Computed values

According to r²SCAN, Cu2Cr3S5 (P6/mmm) has a mean atomic volume of 22.2 Å3/atom. According to r²SCAN, ThScAu2InSn (P-4m2) has a mean atomic volume of 25.1 Å3/atom. At the r²SCAN level, Ba3WInP4 (P21/c) shows a density ρ of 5.02 g/cm^3, an energy relative to the most stable decomposition products of 66 meV atom⁻¹ and an E_coh of 4.26 eV atom⁻¹. According to r²SCAN, CaVN2 (P4/nmm) has a mean atomic volume of 12.8 Å3/atom. At the r²SCAN level, Ta5BN2 (R-3m) shows a density ρ of 15.16 g/cm^3, an energy relative to the most stable decomposition products of 133 meV atom⁻¹, an E_coh of 7.81 eV atom⁻¹ and a density of states at the Fermi level of 0.35 per eV per atom. According to r²SCAN, Sr3LaScN4 (P21/c) has a heat of formation of -1.17 eV atom⁻¹. According to r²SCAN+U, Fe2O(PO4) (C2/c) has a theoretical minimum direct energy gap of 0.60 eV. According to r²SCAN, the (10-14) surface of Ti12W16C19 (R3m) has a surface energy of 2.37 J m⁻².